RPBE run on interstitial carbon impurity at a Σ5 [001](310) symmetric tilt boundary in RuAl (CsCl structure), 1.18 at/nm² of solute (remark: not checked against measurements) finished: segregation energy at the most favourable site relative to the corresponding bulk RuAl site, negative if bound = -0.80 eV